compound	space group	case	method	result
Zr2C	P-3m1	-	r2SCAN+SOC	average DOS within approximately ±0.2 eV of the Fermi level 0.605 states/eV per atom
D022 Ni3V	-	ε_[001] = -0.8%, uniaxial	hybrid DFT (HSE06)	average DOS within approximately ±0.2 eV of the Fermi level 0.351 states/eV per atom; ⟨vF⟩ 4.642 10⁵ m/s; energy relative to the unstrained structure 0.511 meV per atom; stress along the uniaxial loading direction (positive for tension) -1.889 GPa